Simulation summary

formula; space group; case; method; result
cubic BaRuIn3; #221; ruthenium-99 Mössbauer spectra; r2SCAN; "isomer shift against Ru metal (Ru) -0.46 mm/s; quadrupole coupling (Ru) 0.00 mm/s"
orthorhombic Y2NiRu; #38; ruthenium-99 Mössbauer spectra; r2SCAN; "isomer shift against Ru metal (Ru) 0.17 mm/s; quadrupole coupling (Ru) -0.28 mm/s; field gradient Vzz (Ru) -3.62 ×10²¹ V/m²; field gradient's asymmetry (Ru) 0.80"